Simulation summary

Within r²SCAN+rVV10, an N atom (bonded to 2 C and Si, and to Ru of the surface; one of 2 alike) of intact adsorbed SiH2(NMe2)2 on Ru(0001) slab with an ordered (2×2) overlayer of O adatoms in threefold hcp positions (¼ monolayer) (coverage 0.99 per nm²) (remark: at best metastable, as a reacted form is lower; a bond of the surface opens) is found to have a bond length N-C of 1.47 Å, a bond length N-Si of 1.94 Å, a bond length N-Ru (to the surface) of 2.24 Å and a height above the adsorbate-free surface's top heavy atom of 1.1 Å.